## Bi₄V₂O₁₁ in Cm, #8
DFT-r2SCAN results
bulk modulus: 49.1 GPa

## Sc₃BO₆ in Cmc2₁, #36
DFT-r2SCAN results
bulk modulus: 171 GPa

## TiCrRhGa in F-43m, #216
DFT-r2SCAN results
bulk modulus: 138 GPa

## WPt₁₂Ga₃ in P4/mmm, #123
DFT-r2SCAN results
bulk modulus: 242 GPa

## MgV₈O₂₀ in Pm, #6
r2SCAN+U+rVV10 results
bulk modulus: 45.2 GPa

## Ta₆Cr₅Al in Immm, #71
DFT-r2SCAN results
bulk modulus: 206 GPa

## Dy₃Ru₄Al₁₂ in P6₃/mmc, #194
DFT-r2SCAN results
bulk modulus: 132 GPa

## NbRu₅Ga₄ in P4/mmm, #123
DFT-r2SCAN results
bulk modulus: 228 GPa

## VIr4Ga3 in I4/mmm
DFT-r2SCAN results
bulk modulus: 253 GPa

## Bi₁₂O₁₆F₅ in P-1, #2
DFT-r2SCAN results
bulk modulus: 45.5 GPa

## Sr₃Cu₂O₇ in I4/mmm, #139
DFT-r2SCAN results
bulk modulus: 126 GPa

## Sc₄ZnGeC₂ in P-6m2, #187
DFT-r2SCAN results
bulk modulus: 92.9 GPa

## Ba7Sc(BO3)6 in R-3
DFT-r2SCAN results
bulk modulus: 59.6 GPa

## LaMoN₃ in P2₁/m, #11
DFT-r2SCAN results
bulk modulus: 112 GPa

## CePdZn in Pnma, #62
DFT-r2SCAN results
bulk modulus: 73.7 GPa